Computed values

PBE gives CsW3O9 [P6/mmm] a N(E) within ~0.4 eV of EF of 0.121 states/eV per atom.
PBEsol gives neutral H_{i} in TaNbCo6 [P-6m2] (24 atoms per supercell) a N(E) within ~0.4 eV of EF of 0.994 states/eV per atom.
r2SCAN predicts that alpha-Bi2Pd [C2/m] has a N(E) within ~0.4 eV of EF of 0.392 states/eV per atom.
PBE predicts that W substituting for Os in OsAgS3 [R3c] (1 in 6) has a N(E) within ~0.4 eV of EF of 0.646 states/eV per atom.
PBEsol predicts that W substituting for Mo in TiMoSi4 [F222] (1 in 6) has a N(E) within ~0.4 eV of EF of 0.368 states/eV per atom.
LDA gives Mn_{Si} (next to 3 Ge and 1 Si) in SnSi3Ge4 [P3m1] (sublattice concentration 1/12) a N(E) within ~0.4 eV of EF of 0.139 states/eV per atom, a spin polarisation near the Fermi level of 21.49 %, a total spin moment ms of the cell of 3.371 μ_B and a maximum spin magnetic moment on a single atom of 3.614 μ_B.
PBEsol predicts that ZnIn2 [I4/mcm] has a N(E) within ~0.4 eV of EF of 0.396 states/eV per atom.
TPSS gives Si7C [R3] a N(E) within ~0.4 eV of EF of 0.129 states/eV per atom.
PBE gives pyrite-type palladium diantimonide(111) (slab thickness = 3.7 Å) a N(E) within ~0.4 eV of EF of 0.290 states/eV per atom.
LAK gives Si substituting for N in AcN [P63mc] (16.7% Si) (remark: doubtful: a missing or small moment may come from starting with too little spin, or none) a N(E) within ~0.4 eV of EF of 0.662 states/eV per atom.
AM05 gives Si2CGe [Cm] a N(E) within ~0.4 eV of EF of 0.130 states/eV per atom.
r2SCAN gives O_{C} in TiMo3C2N2 [P-3m1] (x_O = 25%) a N(E) within ~0.4 eV of EF of 0.395 states/eV per atom.
PBE gives neutral C_{i} in fcc palladium (27 atoms per supercell) (remark: doubtful) a N(E) within ~0.4 eV of EF of 1.305 states/eV per atom.
LDA gives CsCl-type RuTi a N(E) within ~0.4 eV of EF of 0.291 states/eV per atom.
TPSS gives HfTaAlC [P-3m1] a N(E) within ~0.4 eV of EF of 0.323 states/eV per atom.
r2SCAN predicts that S_{Sb} (site 1 of 2) in In3PSb2 [P3m1] (sublattice concentration 1/8) has a N(E) within ~0.4 eV of EF of 0.120 states/eV per atom.
PBEsol predicts that Hf_{Sc} in MgCu2-type ScAl2 (x_Hf = 6.25%) (remark: doubtful) has a N(E) within ~0.4 eV of EF of 0.530 states/eV per atom.
WC gives O_{N} (next to 4 Hf, 1 Ti and 1 Zr) in HfZrTiN3 [I4mm] (x_O = 16.7%) a N(E) within ~0.4 eV of EF of 0.370 states/eV per atom.
PBEsol gives a (10-10) slab of WN (tungsten mononitride) [P63mc] (slab thickness = 7.6 Å) a N(E) within ~0.4 eV of EF of 0.591 states/eV per atom.
PBEsol predicts that Pd5CdAs [P4/mmm] has a N(E) within ~0.4 eV of EF of 0.383 states/eV per atom.
PBE predicts that BaPtP [P213] has a N(E) within ~0.4 eV of EF of 0.412 states/eV per atom.
PBEsol predicts that Au2Ag7In3 [Amm2] has a N(E) within ~0.4 eV of EF of 0.253 states/eV per atom.
PBEsol predicts that neutral Vac_{Rh} in Li4RhH4 [I4/m] (36 atoms per supercell) has a N(E) within ~0.4 eV of EF of 0.124 states/eV per atom.
PW91 predicts that Al4Hf2C5 [R-3m] has a N(E) within ~0.4 eV of EF of 0.148 states/eV per atom.
r2SCAN predicts that a neutral H interstitial in ZrTa2C3 [P-3m1] (24-atom cell) has a N(E) within ~0.4 eV of EF of 0.281 states/eV per atom.
r2SCAN predicts that CaPd2Si2 [I4/mmm] has a N(E) within ~0.4 eV of EF of 0.487 states/eV per atom.
PBE predicts that neutral B_{i} in half-Heusler MgCuSn (24 atoms per supercell) has a N(E) within ~0.4 eV of EF of 0.324 states/eV per atom.
PBE+D3(BJ) predicts that In_{Cu} (8-fold site) in Cu2SeTe [Pmm2] (sublattice concentration 1/16) has a N(E) within ~0.4 eV of EF of 0.378 states/eV per atom.
PBEsol gives Nb substituting for W in TaWCo6 [P4/mmm] (1 in 4) a N(E) within ~0.4 eV of EF of 0.940 states/eV per atom.
r2SCAN+SOC predicts that MgZnHf4N6I2 [I4/mmm] (remark: doubtful) has a N(E) within ~0.4 eV of EF of 0.189 states/eV per atom.
PBEsol predicts that HfTiSe4 [P-3m1] has a N(E) within ~0.4 eV of EF of 0.272 states/eV per atom.
LDA gives LaNi2P2 [I4/mmm] a N(E) within ~0.4 eV of EF of 0.406 states/eV per atom.